First-principles data

| Crystal | Space group | Case | Method | Remark | Isotropic ⁶⁹Ga hyperfine coupling a [MHz] | Axial ⁶⁹Ga hyperfine coupling b (A∥ = a + 2b) [MHz] |
|---|---|---|---|---|---|---|
| GaN | - | (P_N–Ca_Ga) defect complex, charge 0, spin 1/2, about C3v symmetry, nucleus: Ga with 4 N at 1.91 to 2.01 Å, 5.11 Å from the atom with the most spin, mean of 3 alike | DD-PBE0 on HSE06 geometries | the isotropic part lacks core polarization | -4.60 | 0.85 |
| monoclinic Ga₂O₃ | - | Br_O defect, charge +2, spin 1/2, on the O site with 3 Ga at a mean 1.91 Å, about C1 symmetry, nucleus: Ga with 6 O at 1.90 to 2.08 Å, 2.08 Å from the atom with the most spin | DD-PBE0 on HSE06 geometries | this charge is never the stable one; the isotropic part lacks core polarization | -31.9 | -0.66 |
| GaAs | - | (V_Ga–Se_As) defect complex, charge 0, spin 1, about Cs symmetry, nucleus: Ga with 4 As at 2.44 to 2.47 Å, 2.44 Å from the atom with the most spin, mean of 2 alike | PBEsol on HSE06 geometries | the ground state is unsure; the isotropic part lacks core polarization | -11.0 | 1.85 |
| alpha-Al2O3 | R-3c | Ga on Al's site next to a vacancy of Al, charge 0, spin 3/2, about C1 symmetry, nucleus: Ga with 6 O at 1.87 to 2.06 Å, part of the defect, 2.03 Å from the atom with the most spin | hybrid DFT (HSE06) | a state with opposed spins is lower; the ground state is unsure; the isotropic part lacks core polarization | -29.9 | 0.84 |
| InGaZnO₄ | P2/m | (W_In–Mg_Zn) defect complex, Ga and Zn ordered in rows, charge +2, spin 1/2, on the In site with 6 O at a mean 2.19 Å, about C1 symmetry, nucleus: Ga with 5 O at 1.85 to 2.11 Å, 3.63 Å from the atom with the most spin | r2SCAN on HSE06 geometries | sensitive to the k-mesh; the isotropic part lacks core polarization; in a test radical the isotropic part was over 25% off the all-electron value | 31.9 | 1.44 |
| MgO | - | (Hᵢ–Ga_Mg) defect complex, charge -1, spin 1/2, about C3v symmetry, nucleus: Ga with 1 H at 1.61 Å, part of the defect and with the most spin | hybrid DFT (HSE06) | this charge is never the stable one; the isotropic part lacks core polarization | 7480 | 18.3 |
| GaP | - | (Hᵢ–Mg_Ga) defect complex, charge -1, spin 1/2, about Cs symmetry, nucleus: Ga with 4 P at 2.35 to 2.36 Å, 3.87 Å from the atom with the most spin | DD-PBE0 on HSE06 geometries | this charge is never the stable one; the isotropic part lacks core polarization | 131 | 4.95 |